First-principles data

Formula  Space group  Functional  Largest atomic moment [μB]  Magnetisation [T]  Size of the spin polarisation at Fermi level [%]  Lead of parallel spins over the best other order [meV per magnetic atom]
ordered Mg0.75Zn0.25CoSn0.25Ge0.75  #129  r2SCAN  0.75  0.00  0.00  -9